Calculated properties

- Y2PtIn (P4/mmm), (110) surface, 7.5 Å film: optB88-vdW work function Φ 3.12 eV
- Nb5C4N (R-3m), neutral N-on-C antisite (site 2 of 2), 40-atom cell: GAM density of states within about 0.4 eV of the Fermi energy 0.406 states/eV per atom
- Ca6RhPt (Amm2): r²SCAN density of states within about 0.4 eV of the Fermi energy 0.563 states/eV per atom
- Be3ZnTe3S (R3m, #160): r²SCAN bulk modulus K 64 GPa
- NaH4O2I (P-1, #2), substitutional Cl on the I site, 1 in 6: r²SCAN substitution energy -0.68 eV
- Sr5Ga2Sb (Fmmm, #69), neutral missing Sr atom (14-fold site), 32-atom cell: MS-B86bl density of states within about 0.4 eV of the Fermi energy 0.809 states/eV per atom
- Sn4OF6 (P212121), (010) surface, 10.7 Å film: HISS+SOC calculated smallest valence-to-conduction band gap at the same k-point 4.750 eV
- BaWN3 (C2/m, #12), (010) facet, 3.9 Å film: TASK EA 0.91 eV
- Ta3W (R-3m, #166), neutral H at an interstitial site, 32-atom cell: r²SCAN largest displacement of a host atom 0.059 Å
- La3YRu4Pb4Si4 (Cm, #8): GGA-PBEsol density of states within about 0.4 eV of the Fermi energy 0.445 states/eV per atom, enthalpy of mixing ΔH_mix from the P21/m end members LaRuPbSi and YRuPbSi 4.670 meV per atom
- Li4CuNCl2 (Immm, #71), (100) facet, 9.0 Å film: HSEsol EA 2.83 eV
- LuTlS2 (R-3m, #166), (11-20) facet, 5.8 Å film: HSE average nearest-neighbor distance ⟨dNN⟩ 2.746 Å, separation of the film's two opposite outermost atomic planes 4.351 Å, minimum interatomic distance 2.544 Å